SnS/PtTe2 van der Waals heterostructure by r2SCAN+rVV10 with HSE06 band edges (remark: this method failed a lab check: barrier for holes) -> VBO (PtTe2 − SnS) 0.670 eV
SnS2/GeH van der Waals heterostructure by r2SCAN+rVV10 with HSE06 band edges (remark: unreliable, as it has next to no gap; this method failed a lab check: barrier for holes) -> VBO (GeH − SnS2) 2.28 eV
LaOBr on SiH by r2SCAN+rVV10 with HSE06 band edges (remark: this method failed a lab check: barrier for holes) -> VBO (SiH − LaOBr) 2.36 eV
CaFI/SnSe2 van der Waals heterostructure by r2SCAN+rVV10 with HSE06 band edges (remark: this method failed a lab check: barrier for holes) -> VBO (SnSe2 − CaFI) 0.545 eV
MgI2/SnSe van der Waals heterostructure by r2SCAN+rVV10 with HSE06 band edges (remark: this method failed a lab check: barrier for holes) -> VBO (SnSe − MgI2) 2.13 eV
MoSe2 on PtSeS by r2SCAN+rVV10 with HSE06 band edges (remark: this method failed a lab check: barrier for holes) -> VBO (PtSeS − MoSe2) -0.981 eV
ZnPS3/GaSe van der Waals heterostructure by r2SCAN+rVV10 with HSE06 band edges (remark: this method failed a lab check: barrier for holes) -> VBO (GaSe − ZnPS3) 0.380 eV
ZrS2/phosphorene van der Waals heterostructure by r2SCAN+rVV10 with HSE06 band edges (remark: unreliable, as it has next to no gap; this method failed a lab check: barrier for holes) -> VBO (phosphorene − ZrS2) 1.49 eV
SnO/Mo0.25W0.75Se2 van der Waals heterostructure by r2SCAN+rVV10 with HSE06 band edges (remark: this method failed a lab check: barrier for holes) -> VBO (Mo0.25W0.75Se2 − SnO) 0.818 eV
HfSe2/MoTe2 van der Waals heterostructure by r2SCAN+rVV10 with HSE06 band edges (remark: this method failed a lab check: barrier for holes) -> VBO (MoTe2 − HfSe2) 0.716 eV
SnS2 on InSe by r2SCAN+rVV10 with HSE06 band edges (remark: this method failed a lab check: barrier for holes) -> VBO (InSe − SnS2) 0.906 eV
WSSe/WSeTe van der Waals heterostructure by r2SCAN+rVV10 with HSE06 band edges (remark: this method failed a lab check: barrier for holes) -> VBO (WSeTe − WSSe) 0.559 eV
PtS2/HfSe2 van der Waals heterostructure by r2SCAN+rVV10 with HSE06 band edges (remark: this method failed a lab check: barrier for holes) -> VBO (HfSe2 − PtS2) 1.00 eV
WSSe on MoTe2 by r2SCAN+rVV10 with HSE06 band edges (remark: this method failed a lab check: barrier for holes) -> VBO (MoTe2 − WSSe) 0.160 eV
SnSb2Te4 on ZrS3 by r2SCAN+rVV10 with HSE06 band edges (remark: this method failed a lab check: barrier for holes) -> VBO (ZrS3 − SnSb2Te4) -1.53 eV
BN on HfSSe by r2SCAN+rVV10 with HSE06 band edges (remark: this method failed a lab check: barrier for holes) -> VBO (HfSSe − BN) 0.497 eV
MoSi2N4/SnS van der Waals heterostructure by r2SCAN+rVV10 with HSE06 band edges (remark: this method failed a lab check: barrier for holes) -> VBO (SnS − MoSi2N4) 0.981 eV
ZrSeS/ZrS2 van der Waals heterostructure by r2SCAN+rVV10 with HSE06 band edges (remark: this method failed a lab check: barrier for holes) -> VBO (ZrS2 − ZrSeS) -0.743 eV
InSe/HfS3 van der Waals heterostructure by r2SCAN+rVV10 with HSE06 band edges (remark: this method failed a lab check: barrier for holes) -> VBO (HfS3 − InSe) -0.0779 eV
MgBr2/ZrS3 van der Waals heterostructure by r2SCAN+rVV10 with HSE06 band edges (remark: this method failed a lab check: barrier for holes) -> VBO (ZrS3 − MgBr2) 1.42 eV
WSi2N4/WTe2 van der Waals heterostructure by r2SCAN+rVV10 with HSE06 band edges (remark: this method failed a lab check: barrier for holes) -> VBO (WTe2 − WSi2N4) 1.02 eV
BiOCl on Bi2Te3 by r2SCAN+rVV10 with HSE06 band edges (remark: this method failed a lab check: barrier for holes) -> VBO (Bi2Te3 − BiOCl) 2.55 eV
HfNCl/PtTe2 van der Waals heterostructure by r2SCAN+rVV10 with HSE06 band edges (remark: this method failed a lab check: barrier for holes) -> VBO (PtTe2 − HfNCl) 2.99 eV
LaOCl/WS2 van der Waals heterostructure by r2SCAN+rVV10 with HSE06 band edges (remark: this method failed a lab check: barrier for holes) -> VBO (WS2 − LaOCl) 2.21 eV